Calculated properties

formula; system; method; remark; result
amorphous In-Ga oxide (In:Ga = 1:5); Ga atom (bonded to 4 O at 1.88 to 1.90 Å), defect-free, quenched sample 5; r2SCAN with semicore states; "such values missed their lab check; a learned potential made the glass"; ⁷¹Ga quadrupolar coupling constant C_Q -18.5 MHz
amorphous Ga-Zn oxide (Ga:Zn = 5:1); "Ga atom (bonded to 4 O; 2.88 Å from the defect) at an O vacancy with one H 2.4 Å away (charge -1; as H on metal; the missing O was bonded to 2 Ga and 1 Zn; the metals nearest to the vacant site are Ga at 1.5 Å, Zn at 1.7 Å, Ga at 2.1 Å, Ga at 2.6 Å and Ga at 2.9 Å)"; HSE06 on r2SCAN geometries; "such values missed their lab check; a learned potential made the glass; metals trap two of the electrons"; ⁷¹Ga quadrupolar coupling constant C_Q 13.7 MHz
amorphous Ga2O3; "Ga atom (bonded to 4 O; 3.55 Å from the defect) at an O vacancy (charge 0; the missing O was bonded to 3 Ga; nearest metals Ga at 1.4 Å, Ga at 1.7 Å, Ga at 2.5 Å, Ga at 3.3 Å and Ga at 3.4 Å)"; r2SCAN meta-GGA; "such values missed their lab check; a learned potential made the glass"; "⁷¹Ga quadrupolar coupling constant C_Q 16.0 MHz; η_Q 0.21"